Calculated properties

| formula | symmetry | method | reflectance at a wavelength of 450 nm [%] | reflectance at a wavelength of 550 nm [%] | reflectance at a wavelength of 633 nm [%] | reflectance at a wavelength of 650 nm [%] |
|---|---|---|---|---|---|---|
| hexagonal MgMn3Fe3P4 | P-6m2 | r²SCAN | 48 | 52 | 48 | 48 |
| hexagonal Mg4Pt2InSi | P-6m2 | r²SCAN | 46 | 51 | 59 | 59 |